The reaction Si-H* + MoO2Cl2 → Si-MoO2Cl* + HCl (ligand exchange on a hydrogen-ended surface) on 4H-SiC(0001), with one H on each top Si atom (lateral cell area of 0.98 nm²) was studied in ωB97M-V//r²SCAN+rVV10 with a CCSD(T) cluster correction (remark: not checked against measurements; a spin crossing wasn't calculated; on the hexagonally stacked one of this polytype's two terraces; the saddle covers only part of the step), where its activation energy from the adsorbed state equals 1.17 eV. The etch step (*Ge)2(*GeH)Si(OH) + HF(g) → (*Ge)2(*GeH)SiF + H2O(g) (HF replacing OH) on dimer-reconstructed (100) face of Si0.5Ge0.5 with OH bound to each dimer's silicon atom and H to its germanium partner, alternating sides along the row (Si site, starting coordination 1 O (1.66 Å) + 3 Ge (2.39, 2.39, 2.46 Å), rupture of the 1.66 Å bond, lateral cell area 1.22 nm²) was studied in HSE06-D3(BJ)//r²SCAN+rVV10 with a ωB97M-V cluster correction (remark: r2SCAN+rVV10 missed its lab check on barriers; one random arrangement of the alloy), where its activation energy from the adsorbed state equals 1.16 eV, its transition-state energy relative to the separated reactants equals 0.55 eV and its E(TS) − E(adsorbed products) equals 1.38 eV. The reaction PH3(g) + H* → PH2* + H2(g) (exchange with a surface group; the two bonds swap partners) at a surface Si atom on hydrogen-passivated silicon (001) 2×1 surface at +3.0% strain parallel to the surface (lateral cell area of 2.51 nm²) was studied in RPBE//r²SCAN+rVV10 (remark: not checked against measurements), where its activation energy from the adsorbed state equals 2.09 eV, its transition-state energy relative to the separated reactants equals 2.28 eV, its reverse activation barrier measured from the adsorbed final state equals 2.34 eV and its maximum uphill energy along the full pathway through desorption, from any state to any later one equals 2.28 eV. The etch step (*O)3Si(OSi(CH3)3) + HCl(g) → (*O)2SiCl(OSi(CH3)3) + *OH (HCl breaking the Si-O back bond) on amorphous SiO2 with 2.1 OSiMe3 and 2.1 OH per nm² (at the Si that starts bonded to O at 1.59, O at 1.61, O at 1.65 and O at 1.65 Å, whose 1.65 Å bond breaks, 1.45 nm² cell) was studied in RPBE//r²SCAN+rVV10 (remark: r2SCAN+rVV10 missed its lab check on barriers; one patch of a glass that a learned potential made; one site of one small amorphous model), where its activation energy from the adsorbed state equals 1.84 eV, its transition-state energy relative to the separated reactants equals 1.82 eV and its Ea,rev equals 2.81 eV. The reaction [C5H9O2]* + MoCl5 → Cl* + [C5H9O2]MoCl4* at a full inhibitor layer of pivalic acid (bound by tBuCOOH → C5H9O2* + ½ H2; 3.9 per nm²), less one molecule per cell, on clean (100) surface of TiN (slab cell with a surface area of 1.78 nm²) was studied in r²SCAN+rVV10 (remark: not checked against measurements; from a constrained structure, not a true saddle; the adsorbed precursor is ionized, so this holds only at about one per cell), where its activation barrier from the adsorbed state equals 2.44 eV. The reaction Cl* + H* → HCl(g) (recombinative desorption) at an adatom and the nearest rest atom (Ge-Cl and Ge-H) on otherwise clean germanium(111)-2×2 with adatoms (lateral cell area of 1.66 nm²) was studied in r²SCAN+rVV10 (remark: this method missed its lab check on barriers), where its activation energy equals 1.27 eV, its reverse activation barrier measured from the adsorbed final state equals 0.11 eV and its maximum uphill energy along the full pathway through desorption, from any state to any later one equals 1.46 eV. The reaction CH3* + H* → CH4(g) (recombinative desorption) at two bonded surface atoms (Ga-CH3 and As-H) on otherwise adsorbate-free Al0.5Ga0.5As(110) surface (lateral cell area of 1.36 nm²) was studied in RPBE//r²SCAN+rVV10 (remark: r2SCAN+rVV10 missed its lab check on barriers; a higher saddle may lie on the way; one random arrangement of the alloy), where its activation energy equals 1.47 eV and its reverse activation barrier measured from the adsorbed final state equals 2.03 eV. The reaction Ru(EtCp)(dmpd) → C14H19Ru* + H* (by C-H scission; Ru(EtCp)(dmpd) = (2,4-dimethylpentadienyl)(ethylcyclopentadienyl)ruthenium) on pristine Ru(0001) (slab cell with a surface area of 1.01 nm²) was studied in optB88-vdW//r²SCAN+rVV10 (remark: r2SCAN+rVV10 missed its lab check on barriers; a lower path may exist; crowded by its periodic images; the adsorbed molecule has a nearly broken bond), where its activation barrier from the adsorbed state equals 1.47 eV. The reaction Si-O + HF → Si-F + H-O of one molecule with one Si-O bond in H-free amorphous silicon oxycarbide with 9 at.% C (Si42C10O64 model) (at the bond with the lowest TS energy found) was studied in rev-vdW-DF2 on r²SCAN+rVV10 geometries (remark: barely checked against measurements; the glass is a bond-switching model; probably about 0.2 eV too low, to judge by coupled cluster on molecules), where its activation energy Ea from the lowest-energy pre-reaction state at the bond equals 0.41 eV. The reaction PH3(g) → PH2* + H* (dissociative adsorption; PH2 goes to the Ga atom and H to the As atom) at two top atoms that surface each other across a trough (bare Ga and bare As) on bare GaAs(110) (lateral cell area of 1.35 nm²) was studied in rev-vdW-DF2//r²SCAN+rVV10 (remark: r2SCAN+rVV10 missed its lab check on barriers), where its activation energy from the adsorbed state equals 0.63 eV, its transition-state energy relative to the separated reactants equals -0.03 eV and its Ea,rev equals 0.13 eV. Within HSE06-D3(BJ)//r²SCAN+rVV10, the reaction N-AlMe2* + NH3 + NH3 → N-AlMe(NH2)* + CH4 + NH3 (co-reactant's ligand exchange; following N-H* + AlMe3 → N-AlMe2* + CH4; the grafted Al is bonded to one N and two NH2 of the surface) on beta-Si3N4 (0001) surface, 6.0 NH2/nm² + 6.0 NH/nm² (lateral cell area of 1.50 nm²) (remark: r2SCAN+rVV10 missed its lab check on barriers) is found to have an activation energy from the adsorbed state of 1.60 eV and a transition-state energy relative to the separated reactants of 0.84 eV. Within HSE06-D3(BJ)//r²SCAN+rVV10, the reaction O-H* + GaMe3 → O-GaMe2* + CH4 (GaMe3 = trimethylgallium) on amorphous Al2O3 with 7.2 OH/nm² (slab cell with a surface area of 1.11 nm²) (remark: r2SCAN+rVV10 missed its lab check on barriers; includes a surface proton's move; one patch of a glass that a learned potential made; the slab has a lower form) is found to have an activation barrier from the adsorbed state of 0.59 eV. Within optB88-vdW//r²SCAN+rVV10, the reaction Ru(EtCp)(NC4H4) → C11H12NRu* + H* (by C-H scission; Ru(EtCp)(NC4H4) = (ethylcyclopentadienyl)(pyrrolyl)ruthenium) on Cu2O(100) with a bridging OH density of 5.6 nm⁻², as a model of the native oxide on Cu (slab cell with a surface area of 1.43 nm²) (remark: r2SCAN+rVV10 missed its lab check on barriers) is found to have an activation barrier from the adsorbed state of 1.60 eV and a transition-state energy relative to the separated reactants of 0.39 eV. Within ωB97M-V//r²SCAN+rVV10, the reaction OH* + aniline → NHPh* + H2O (surface group's replacement) on hydroxylated bixbyite Y2O3(111) (3.1 bridging OH nm⁻²) (lateral cell area of 1.94 nm²) (remark: not checked against measurements; a higher saddle may lie on the way; the product isn't quite the equation's) is found to have an activation energy from the adsorbed state of 0.88 eV, a transition-state energy relative to the separated reactants of -0.59 eV, a reverse barrier relative to an intermediate state of 0.21 eV and a maximum uphill energy along the full pathway through desorption, from any state to any later one of 2.19 eV. The ligand transfer O* + CCl4 → O-CCl3* + Cl*, which hands Cl to a top Hf atom (originally bonded to 6 O) on uncovered monoclinic HfO2 (-111) (A = 1.31 nm² per surface cell) was studied in HSE06-D3(BJ)//r²SCAN+rVV10 (remark: not checked against measurements; a lower path may exist; the ligand ends on another atom; the saddle may be that of another motion), where its activation energy from the adsorbed state equals 1.70 eV, its transition-state energy relative to the separated reactants equals 0.82 eV, its reverse reaction barrier equals 4.17 eV and its effective barrier, defined as the largest rise from any state to a later state equals 1.72 eV. Within rev-vdW-DF2//r²SCAN+rVV10, the reaction Zr(NMe2)4 → Zr(NMe2)3* + NMe2* (Zr(NMe2)4 = tetrakis(dimethylamido)zirconium) on pristine Mo(110) (slab cell with a surface area of 1.12 nm²) (remark: r2SCAN+rVV10 missed its lab check on barriers; a higher saddle may lie on the way; crowded by its periodic images) is found to have an activation barrier from the adsorbed state of 0.45 eV. Within optB88-vdW//r²SCAN+rVV10, the reaction Mo(NMe2)4 → Mo(NMe2)3* + NMe2* (Mo(NMe2)4 = tetrakis(dimethylamido)molybdenum) on pristine Pt(111) (slab cell with a surface area of 1.07 nm²) (remark: r2SCAN+rVV10 missed its lab check on barriers; a higher saddle may lie on the way; crowded by its periodic images; its electronic state is in doubt; other bonds change too) is found to have an activation barrier from the adsorbed state of 0.59 eV and a transition-state energy relative to the separated reactants of -3.08 eV.